Relaxed structures from a DFT study of adsorbed atomic B on the (111) surface of Cu (Fm-3m); unreconstructed, with the A step (close-packed, with a square microfacet), on the vicinal (557) surface with terraces 12.4 Å wide, one B per 7.6 Å of step

They can include metastable forms, forms that only their symmetry keeps from distorting, and reference structures, such as a clean host or a free molecule. Many lattices were held, and may come from another functional.

A slab (1 B and 84 Cu atoms), relaxed in PBEsol with the first 42 atoms held:
85
Lattice="7.5721 0 0 3.786 12.5568 0 0 0 23.7" pbc="T T F"
Cu 3.155 8.561 5.507
Cu 5.679 8.561 5.507
Cu 8.203 8.561 5.507
Cu 4.417 10.718 5.866
Cu 6.941 10.718 5.866
Cu 9.465 10.718 5.866
Cu 1.893 0.317 6.224
Cu 4.417 0.317 6.224
Cu 6.941 0.317 6.224
Cu 3.155 2.473 6.583
Cu 5.679 2.473 6.583
Cu 8.203 2.473 6.583
Cu 1.893 4.63 6.942
Cu 4.417 4.63 6.942
Cu 6.941 4.63 6.942
Cu 3.155 6.786 7.301
Cu 5.679 6.786 7.301
Cu 8.203 6.786 7.301
Cu 4.417 8.942 7.659
Cu 6.941 8.942 7.659
Cu 9.465 8.942 7.659
Cu 5.679 11.098 8.018
Cu 8.203 11.098 8.018
Cu 10.727 11.098 8.018
Cu 0.631 0.698 8.377
Cu 3.155 0.698 8.377
Cu 5.679 0.698 8.377
Cu 1.893 2.854 8.736
Cu 4.417 2.854 8.736
Cu 6.941 2.854 8.736
Cu 3.155 5.01 9.094
Cu 5.679 5.01 9.094
Cu 8.203 5.01 9.094
Cu 4.417 7.166 9.453
Cu 6.941 7.166 9.453
Cu 9.465 7.166 9.453
Cu 3.155 9.322 9.812
Cu 5.679 9.322 9.812
Cu 8.203 9.322 9.812
Cu 4.417 11.479 10.171
Cu 6.941 11.479 10.171
Cu 9.465 11.479 10.171
Cu 1.894 1.073 10.512
Cu 4.417 1.071 10.516
Cu 6.94 1.073 10.512
Cu 3.156 3.235 10.866
Cu 5.678 3.235 10.866
Cu 8.203 3.239 10.864
Cu 1.896 5.4 11.237
Cu 4.417 5.404 11.238
Cu 6.938 5.4 11.237
Cu 3.161 7.548 11.619
Cu 5.673 7.548 11.619
Cu 8.203 7.537 11.602
Cu 4.417 9.712 11.95
Cu 6.945 9.701 11.939
Cu 9.462 9.701 11.939
Cu 5.674 11.86 12.306
Cu 8.203 11.854 12.321
Cu 10.732 11.86 12.306
Cu 0.631 1.466 12.645
Cu 3.153 1.456 12.651
Cu 5.681 1.456 12.651
Cu 1.896 3.649 12.988
Cu 4.417 3.647 12.986
Cu 6.938 3.649 12.988
Cu 3.16 5.812 13.43
Cu 5.674 5.812 13.43
Cu 8.203 5.797 13.422
Cu 6.954 7.929 13.73
Cu 9.452 7.929 13.73
Cu 4.417 7.967 13.784
Cu 3.073 10.056 14.1
Cu 5.761 10.056 14.1
Cu 8.203 10.077 14.076
Cu 6.941 12.233 14.455
Cu 9.465 12.233 14.455
Cu 4.417 12.291 14.486
Cu 1.898 1.833 14.771
Cu 4.417 1.808 14.767
Cu 6.936 1.833 14.771
Cu 3.161 3.927 15.046
Cu 5.673 3.927 15.046
Cu 8.203 3.931 15.048
B 4.417 10.566 15.355

A slab (1 B and 84 Cu atoms), relaxed in PBEsol with the first 42 atoms held:
85
Lattice="7.5721 0 0 3.786 12.5568 0 0 0 23.7" pbc="T T F"
Cu 3.155 8.561 5.507
Cu 5.679 8.561 5.507
Cu 8.203 8.561 5.507
Cu 4.417 10.718 5.866
Cu 6.941 10.718 5.866
Cu 9.465 10.718 5.866
Cu 1.893 0.317 6.224
Cu 4.417 0.317 6.224
Cu 6.941 0.317 6.224
Cu 3.155 2.473 6.583
Cu 5.679 2.473 6.583
Cu 8.203 2.473 6.583
Cu 1.893 4.63 6.942
Cu 4.417 4.63 6.942
Cu 6.941 4.63 6.942
Cu 3.155 6.786 7.301
Cu 5.679 6.786 7.301
Cu 8.203 6.786 7.301
Cu 4.417 8.942 7.659
Cu 6.941 8.942 7.659
Cu 9.465 8.942 7.659
Cu 5.679 11.098 8.018
Cu 8.203 11.098 8.018
Cu 10.727 11.098 8.018
Cu 0.631 0.698 8.377
Cu 3.155 0.698 8.377
Cu 5.679 0.698 8.377
Cu 1.893 2.854 8.736
Cu 4.417 2.854 8.736
Cu 6.941 2.854 8.736
Cu 3.155 5.01 9.094
Cu 5.679 5.01 9.094
Cu 8.203 5.01 9.094
Cu 4.417 7.166 9.453
Cu 6.941 7.166 9.453
Cu 9.465 7.166 9.453
Cu 3.155 9.322 9.812
Cu 5.679 9.322 9.812
Cu 8.203 9.322 9.812
Cu 4.417 11.479 10.171
Cu 6.941 11.479 10.171
Cu 9.465 11.479 10.171
Cu 1.893 1.074 10.511
Cu 4.418 1.073 10.511
Cu 6.94 1.073 10.511
Cu 3.155 3.236 10.865
Cu 5.679 3.233 10.865
Cu 8.203 3.236 10.865
Cu 1.893 5.405 11.242
Cu 4.418 5.401 11.236
Cu 6.94 5.401 11.236
Cu 3.154 7.545 11.612
Cu 5.679 7.542 11.626
Cu 8.204 7.545 11.612
Cu 4.417 9.699 11.95
Cu 6.941 9.699 11.95
Cu 9.465 9.704 11.937
Cu 5.679 11.856 12.306
Cu 8.204 11.858 12.308
Cu 10.726 11.858 12.308
Cu 0.63 1.464 12.643
Cu 3.156 1.464 12.643
Cu 5.679 1.452 12.651
Cu 1.893 3.64 12.986
Cu 4.421 3.642 12.985
Cu 6.937 3.642 12.985
Cu 3.166 5.781 13.422
Cu 5.679 5.809 13.429
Cu 8.192 5.781 13.422
Cu 9.465 7.87 13.762
Cu 4.416 7.952 13.761
Cu 6.943 7.952 13.761
Cu 3.245 10.136 14.114
Cu 5.679 10.113 14.086
Cu 8.113 10.136 14.114
Cu 4.431 12.265 14.436
Cu 6.927 12.265 14.436
Cu 9.465 12.213 14.465
Cu 1.893 1.818 14.774
Cu 4.422 1.804 14.769
Cu 6.936 1.804 14.769
Cu 3.158 3.907 15.047
Cu 5.679 3.916 15.043
Cu 8.2 3.907 15.047
B 9.465 9.236 15.115

A slab (1 B and 84 Cu atoms), relaxed in PBEsol with the first 42 atoms held:
85
Lattice="7.5721 0 0 3.786 12.5568 0 0 0 23.7" pbc="T T F"
Cu 3.155 8.561 5.507
Cu 5.679 8.561 5.507
Cu 8.203 8.561 5.507
Cu 4.417 10.718 5.866
Cu 6.941 10.718 5.866
Cu 9.465 10.718 5.866
Cu 1.893 0.317 6.224
Cu 4.417 0.317 6.224
Cu 6.941 0.317 6.224
Cu 3.155 2.473 6.583
Cu 5.679 2.473 6.583
Cu 8.203 2.473 6.583
Cu 1.893 4.63 6.942
Cu 4.417 4.63 6.942
Cu 6.941 4.63 6.942
Cu 3.155 6.786 7.301
Cu 5.679 6.786 7.301
Cu 8.203 6.786 7.301
Cu 4.417 8.942 7.659
Cu 6.941 8.942 7.659
Cu 9.465 8.942 7.659
Cu 5.679 11.098 8.018
Cu 8.203 11.098 8.018
Cu 10.727 11.098 8.018
Cu 0.631 0.698 8.377
Cu 3.155 0.698 8.377
Cu 5.679 0.698 8.377
Cu 1.893 2.854 8.736
Cu 4.417 2.854 8.736
Cu 6.941 2.854 8.736
Cu 3.155 5.01 9.094
Cu 5.679 5.01 9.094
Cu 8.203 5.01 9.094
Cu 4.417 7.166 9.453
Cu 6.941 7.166 9.453
Cu 9.465 7.166 9.453
Cu 3.155 9.322 9.812
Cu 5.679 9.322 9.812
Cu 8.203 9.322 9.812
Cu 4.417 11.479 10.171
Cu 6.941 11.479 10.171
Cu 9.465 11.479 10.171
Cu 1.893 1.08 10.514
Cu 4.417 1.083 10.522
Cu 6.941 1.083 10.522
Cu 3.159 3.239 10.867
Cu 5.679 3.235 10.877
Cu 8.199 3.239 10.867
Cu 1.893 5.401 11.233
Cu 4.416 5.397 11.245
Cu 6.942 5.397 11.245
Cu 3.153 7.544 11.603
Cu 5.679 7.537 11.608
Cu 8.205 7.544 11.603
Cu 4.418 9.706 11.949
Cu 6.94 9.706 11.949
Cu 9.465 9.708 11.945
Cu 5.679 11.874 12.307
Cu 8.206 11.87 12.302
Cu 10.724 11.87 12.302
Cu 0.632 1.478 12.657
Cu 3.154 1.478 12.657
Cu 5.679 1.481 12.683
Cu 1.893 3.657 12.991
Cu 4.408 3.65 13.008
Cu 6.95 3.65 13.008
Cu 3.152 5.823 13.418
Cu 5.679 5.804 13.449
Cu 8.206 5.823 13.418
Cu 4.418 7.953 13.732
Cu 6.94 7.953 13.732
Cu 9.465 7.954 13.73
Cu 3.146 10.078 14.076
Cu 5.679 10.074 14.078
Cu 8.212 10.078 14.076
Cu 4.395 12.175 14.423
Cu 6.963 12.175 14.423
Cu 9.465 12.238 14.429
Cu 1.893 1.637 14.784
Cu 4.391 1.817 14.814
Cu 6.967 1.817 14.814
Cu 5.679 3.922 15.063
Cu 3.213 4.041 15.106
Cu 8.145 4.041 15.106
B 1.893 3.033 16.065

A slab (1 B and 84 Cu atoms), relaxed in PBEsol with the first 42 atoms held:
85
Lattice="7.5721 0 0 3.786 12.5568 0 0 0 23.7" pbc="T T F"
Cu 3.155 8.561 5.507
Cu 5.679 8.561 5.507
Cu 8.203 8.561 5.507
Cu 4.417 10.718 5.866
Cu 6.941 10.718 5.866
Cu 9.465 10.718 5.866
Cu 1.893 0.317 6.224
Cu 4.417 0.317 6.224
Cu 6.941 0.317 6.224
Cu 3.155 2.473 6.583
Cu 5.679 2.473 6.583
Cu 8.203 2.473 6.583
Cu 1.893 4.63 6.942
Cu 4.417 4.63 6.942
Cu 6.941 4.63 6.942
Cu 3.155 6.786 7.301
Cu 5.679 6.786 7.301
Cu 8.203 6.786 7.301
Cu 4.417 8.942 7.659
Cu 6.941 8.942 7.659
Cu 9.465 8.942 7.659
Cu 5.679 11.098 8.018
Cu 8.203 11.098 8.018
Cu 10.727 11.098 8.018
Cu 0.631 0.698 8.377
Cu 3.155 0.698 8.377
Cu 5.679 0.698 8.377
Cu 1.893 2.854 8.736
Cu 4.417 2.854 8.736
Cu 6.941 2.854 8.736
Cu 3.155 5.01 9.094
Cu 5.679 5.01 9.094
Cu 8.203 5.01 9.094
Cu 4.417 7.166 9.453
Cu 6.941 7.166 9.453
Cu 9.465 7.166 9.453
Cu 3.155 9.322 9.812
Cu 5.679 9.322 9.812
Cu 8.203 9.322 9.812
Cu 4.417 11.479 10.171
Cu 6.941 11.479 10.171
Cu 9.465 11.479 10.171
Cu 1.891 1.076 10.517
Cu 4.417 1.074 10.513
Cu 6.943 1.076 10.517
Cu 3.157 3.24 10.865
Cu 5.677 3.24 10.865
Cu 8.203 3.235 10.873
Cu 1.901 5.403 11.245
Cu 4.417 5.413 11.243
Cu 6.933 5.403 11.245
Cu 8.203 7.524 11.604
Cu 3.176 7.556 11.646
Cu 5.658 7.556 11.646
Cu 4.417 9.719 11.943
Cu 6.959 9.689 11.904
Cu 9.447 9.689 11.904
Cu 5.674 11.87 12.308
Cu 8.203 11.85 12.309
Cu 10.732 11.87 12.308
Cu 3.157 1.47 12.647
Cu 5.677 1.47 12.647
Cu 0.631 1.433 12.674
Cu 1.895 3.642 12.989
Cu 6.939 3.642 12.989
Cu 4.417 3.663 12.986
Cu 3.172 5.832 13.448
Cu 5.662 5.832 13.448
Cu 8.203 5.785 13.433
Cu 6.961 7.926 13.734
Cu 9.445 7.926 13.734
Cu 4.417 8.093 13.953
Cu 5.897 10.112 14.023
Cu 10.509 10.112 14.023
Cu 8.203 10.092 14.08
Cu 6.96 12.268 14.439
Cu 9.446 12.268 14.439
Cu 4.417 12.023 14.582
Cu 1.878 1.768 14.775
Cu 4.417 1.824 14.769
Cu 6.956 1.768 14.775
Cu 3.147 3.907 15.042
Cu 5.687 3.907 15.042
Cu 8.203 3.884 15.046
B 4.417 9.893 15.131

A slab (1 B and 84 Cu atoms), relaxed in PBEsol with the first 42 atoms held:
85
Lattice="7.5721 0 0 3.786 12.5568 0 0 0 23.7" pbc="T T F"
Cu 3.155 8.561 5.507
Cu 5.679 8.561 5.507
Cu 8.203 8.561 5.507
Cu 4.417 10.718 5.866
Cu 6.941 10.718 5.866
Cu 9.465 10.718 5.866
Cu 1.893 0.317 6.224
Cu 4.417 0.317 6.224
Cu 6.941 0.317 6.224
Cu 3.155 2.473 6.583
Cu 5.679 2.473 6.583
Cu 8.203 2.473 6.583
Cu 1.893 4.63 6.942
Cu 4.417 4.63 6.942
Cu 6.941 4.63 6.942
Cu 3.155 6.786 7.301
Cu 5.679 6.786 7.301
Cu 8.203 6.786 7.301
Cu 4.417 8.942 7.659
Cu 6.941 8.942 7.659
Cu 9.465 8.942 7.659
Cu 5.679 11.098 8.018
Cu 8.203 11.098 8.018
Cu 10.727 11.098 8.018
Cu 0.631 0.698 8.377
Cu 3.155 0.698 8.377
Cu 5.679 0.698 8.377
Cu 1.893 2.854 8.736
Cu 4.417 2.854 8.736
Cu 6.941 2.854 8.736
Cu 3.155 5.01 9.094
Cu 5.679 5.01 9.094
Cu 8.203 5.01 9.094
Cu 4.417 7.166 9.453
Cu 6.941 7.166 9.453
Cu 9.465 7.166 9.453
Cu 3.155 9.322 9.812
Cu 5.679 9.322 9.812
Cu 8.203 9.322 9.812
Cu 4.417 11.479 10.171
Cu 6.941 11.479 10.171
Cu 9.465 11.479 10.171
Cu 1.893 1.085 10.514
Cu 4.414 1.079 10.514
Cu 6.944 1.079 10.514
Cu 3.154 3.242 10.868
Cu 5.679 3.229 10.864
Cu 8.204 3.242 10.868
Cu 1.893 5.413 11.236
Cu 4.425 5.399 11.224
Cu 6.933 5.399 11.224
Cu 5.679 7.544 11.614
Cu 3.155 7.564 11.601
Cu 8.203 7.564 11.601
Cu 4.42 9.72 11.956
Cu 6.938 9.72 11.956
Cu 9.465 9.682 11.982
Cu 5.679 11.885 12.301
Cu 8.204 11.867 12.305
Cu 10.726 11.867 12.305
Cu 5.679 1.464 12.647
Cu 0.634 1.486 12.656
Cu 3.152 1.486 12.656
Cu 4.422 3.642 12.991
Cu 6.936 3.642 12.991
Cu 1.893 3.682 12.996
Cu 5.679 5.815 13.429
Cu 3.268 5.856 13.387
Cu 8.09 5.856 13.387
Cu 4.433 8.001 13.738
Cu 6.926 8.001 13.738
Cu 9.465 7.859 13.843
Cu 3.147 10.091 14.093
Cu 5.679 10.131 14.091
Cu 8.211 10.091 14.093
Cu 4.412 12.248 14.429
Cu 6.946 12.248 14.429
Cu 9.465 12.229 14.43
B 1.893 5.423 14.699
Cu 1.893 1.822 14.781
Cu 4.418 1.814 14.779
Cu 6.94 1.814 14.779
Cu 5.679 3.911 15.06
Cu 3.182 3.959 15.116
Cu 8.176 3.959 15.116
